Simulation summary

Within DFT (r2SCAN), Sc8AsP3Te3 (R-3m) is found to have an electronic DOS at the Fermi energy of 0.50 per eV per atom.
LaAgAl3 (I4mm) was studied in DFT (r2SCAN), where its CIELAB lightness L* equals 81, its CIELAB a* equals 1, its b* (CIELAB color) equals 2 and its chroma (C*_ab) equals 2.